Simulation summary

[HISS] Mo2RhNi (Pmmm), (110) surface, 11.0 Å film: calculated E_g = 0.00 eV
[LC-ωPBE] GeAsF5 (P1): calculated E_g = 10.60 eV
[PBEsol+DMFT] Fe7Co (I4/mmm): calculated E_g = 0.00 eV
[HSE06] CdHg2S3 (0 1 0) (Cc, No. 9), film 12.4 angstroms in thickness: calculated E_g = 1.53 eV
[HSE06] rock salt cesium fluoride: calculated E_g = 7.39 eV; vs measured: band gap 10.0 eV
[r²SCAN] In2Ir2Sr (1 0 0) (I4/mmm, No. 139), film 4.5 angstroms in thickness: calculated E_g = 0.00 eV
[TM] CaH4Pt (1 0 0) (Immm, No. 71), film 3.9 angstroms in thickness: calculated E_g = 2.81 eV
[PBEsol] IrLaMgSi2 (I-4m2, No. 119): calculated E_g = 0.00 eV
[HSE06] Ag2GeS4Si (0 1 0) (Pmn21, No. 31), film 12.8 angstroms in thickness: calculated E_g = 2.76 eV
[PBEsol] LiFeSn2O6 (C2/c) (remark: not the ground state): calculated E_g = 0.60 eV
[HISS] Cu3NiSc4 (1 1 0) (P4/mmm, No. 123), film 11.2 angstroms in thickness: calculated E_g = 0.00 eV
[OFR2] FeCu2Pt2Pd4 (Imm2): calculated E_g = 0.00 eV
[r²SCAN] Mg2Rh (P-62m), (10-10) surface, 12.9 Å film: calculated E_g = 0.00 eV
[PBEsol] HfSi2Ta2Zr (I4mm, No. 107): calculated E_g = 0.00 eV
[HISS] Cd3Se2Te (0 1 0) (Cc, No. 9), film 3.8 angstroms in thickness: calculated E_g = 2.86 eV
[HSE12] NbPtSi (Pnma, No. 62): calculated E_g = 0.00 eV